{"compound": "In2Se", "space_group": "P63/mmc", "system": "(0001) slab, film thickness 5.6 Å", "method": "r2SCAN", "valence band maximum below the vacuum level [eV]": 4.89}
{"compound": "Ba2CaS3", "space_group": "Immm", "system": "(100) slab, film thickness 8.6 Å", "method": "r2SCAN", "valence band maximum below the vacuum level [eV]": 4.14}
{"compound": "α-RuP4", "space_group": "P21/c", "system": "(010) slab, film thickness 4.7 Å", "method": "r2SCAN", "valence band maximum below the vacuum level [eV]": 5.46}
{"compound": "ZrO2", "system": "thin film exposing the (001) face, roughly 8 Å in thickness, outermost O sites occupied by S", "method": "PBE0@PBE", "valence band maximum below the vacuum level [eV]": 7.68}
{"compound": "monoclinic MgWO4", "system": "(001) slab, film thickness 7.4 Å", "method": "LAK", "valence band maximum below the vacuum level [eV]": 7.29}
{"compound": "AcZnPO", "space_group": "P4/nmm", "system": "(100) slab, film thickness 6.1 Å", "method": "r²SCAN+D3(BJ)", "valence band maximum below the vacuum level [eV]": 3.82}
{"compound": "Cd5S4Se", "space_group": "I-4", "system": "(100) surface, 4.6 Å film", "method": "PBEsol", "valence band maximum below the vacuum level [eV]": 6.05}
{"compound": "BaHfP2", "space_group": "R-3m", "system": "(11-20) surface, 7.8 Å film", "method": "mTASK", "valence band maximum below the vacuum level [eV]": 3.01}
{"compound": "LaTeSe2O", "space_group": "P4/nmm", "system": "(101) slab, film thickness 7.9 Å", "method": "r²SCAN-L", "valence band maximum below the vacuum level [eV]": 4.18}
{"compound": "SnGeS2Se2", "space_group": "P21/m", "system": "free-standing 2D crystal, number of layers: 2", "method": "HISS", "valence band maximum below the vacuum level [eV]": 6.67}
{"compound": "NaScGe2O6", "space_group": "C2/c", "system": "(001) slab, film thickness 8.0 Å", "method": "PBEsol", "valence band maximum below the vacuum level [eV]": 5.92}
{"compound": "KIrSe2", "space_group": "R-3m", "system": "(11-20) slab, film thickness 7.7 Å", "method": "PBEsol", "valence band maximum below the vacuum level [eV]": 3.68}
{"compound": "SnS", "space_group": "Cmc21", "system": "free-standing 2D crystal, number of layers: 5", "method": "HSE06", "valence band maximum below the vacuum level [eV]": 4.85, "expt.": "SnS (Pnma): ionisation energy 4.71 eV (single crystal, 300 K, XPS)"}
{"compound": "Sr2ZnPAs", "system": "thin film exposing the (100) face, thickness: approx. 14 Å, indexing: ordered cell, substitution: N for outermost P", "method": "HSE06", "valence band maximum below the vacuum level [eV]": 2.95}
{"compound": "KCuTe", "space_group": "P-6m2", "system": "(11-20) surface, 6.6 Å film", "method": "HLE16", "valence band maximum below the vacuum level [eV]": 5.04}
{"compound": "NaAg4Cl5", "space_group": "I4/mmm", "system": "(100) surface, 5.8 Å film", "method": "vdW-DF-cx", "remark": "doubtful: the cells may differ in a second way, such as a distortion that only some of them made, so their differences needn't come from the stated change", "valence band maximum below the vacuum level [eV]": 5.20}